hybrid DFT (HSE06) gives Zn4TcN5 in I-4 a formation energy from the elements of 0.05 eV atom⁻¹.